We ran LAK on trigonal LaLuY2O6 (P3m1) ((0001)-plane biaxial strain: -2.25%) and found that its computed minimum direct energy gap is 4.781 eV.
We ran GGA-PBE on a 2D sheet of Mo3S4Se2 and found that its computed minimum direct energy gap is 1.712 eV.
We ran GGA-PBEsol on a 2D sheet of ordered In0.5Ga0.5Se (using the InGaS2 cell parameters) and found that its computed minimum direct energy gap is 1.774 eV.
We ran HSE06@PBE on trigonal ordered AlSe0.75S0.25 (P3m1) ((0001)-plane biaxial strain: -1.5%) and found that its computed minimum direct energy gap is 3.131 eV.
We ran GW (G0W0@PBE) on CuAu-ordered GaAlN2 (P-4m2) and found that its computed minimum direct energy gap is 4.086 eV.
When tetragonal AlNO4 (I-4) is calculated with GGA-PBEsol, the computed minimum direct energy gap is 6.453 eV.
When Hf3Si3N8 (Pm) (on the lattice of Ge3Si3N8) is calculated with GLLB-SC, the computed minimum direct energy gap is 3.173 eV.
When PbTiO2S (P4mm) (at 20 GPa) is calculated with r²SCAN (remark: doubtful: the gap is so narrow that the bands may be crossed or inverted), the computed minimum direct energy gap is 0.289 eV.
When a 2D sheet of Sc2SeTe2 (uniaxial strain εyy = +1.2%, y in-plane and ⊥ shortest lattice vector) is calculated with GGA-PBE, the computed minimum direct energy gap is 1.088 eV.
When CsCdF3 (Pm-3m) (on the lattice of CsMgF3) is calculated with GW (G0W0@PBE), the computed minimum direct energy gap is 8.846 eV.
When monoclinic WGePbO6 (P2) is calculated with LAK, the computed minimum direct energy gap is 4.106 eV.
When ScGaO3 (R3c) is calculated with HSE, the computed minimum direct energy gap is 5.705 eV.
We ran GW (G0W0@LDA) on α-GeTe (R3m) (+1.5% biaxial strain in the (0001) plane) and found that its computed minimum direct energy gap is 0.626 eV.
We ran HSE06@PBE on RbNbO3 (P4mm) (remark: doubtful: the cells may differ in a second way, such as a distortion that only some of them made, so their differences needn't come from the stated change) and found that its computed minimum direct energy gap is 4.587 eV.
We ran HSE06@PBE on LuNbO4 (P-4m2) and found that its computed minimum direct energy gap is 4.487 eV.
When rhombohedral ordered Hg0.5Zn0.5Te (R3m) is calculated with MS2 (remark: doubtful: the gap is so narrow that the bands may be crossed or inverted), the computed minimum direct energy gap is 0.113 eV.